Computed values

Task: estimate the PBEsol ΔSCF on r2SCAN+rVV10 geometries result for a surface Al atom (bonded to 3 O, and to O of the adsorbate; 0.3 Å above the adsorbate-free surface's top heavy atom) beside intact adsorbed acetone on bare alpha-Al2O3 (0001) (at a coverage of 0.73/nm²).
Answer: Al 2p3/2 binding energy shift relative to the substrate peak -0.10 eV